r²SCAN gives Hf3Rh3SiGe2 (P-6) (remark: doubtful: the cell and its end members may not have kept one structure) a HfRhGe–HfRhSi mixing energy (P-62m endmembers as reference) of -1.997 meV/atom.